DFT results

HSE06+BSE gives trigonal K3HCl2 (P-3m1) (-0.75% uniaxial strain along [11-20]) a binding energy of the first direct exciton of 1.653 eV, an energy of the first bright exciton of 3.636 eV and a refractive index n at 589 nm with electron-hole interaction of 1.792.
HSE06+BSE predicts that cubic CaGeF6 (Fm-3m) has a binding energy of the first direct exciton of 3.152 eV, an energy of the first bright exciton of 6.559 eV and a refractive index n at 589 nm with electron-hole interaction of 1.433.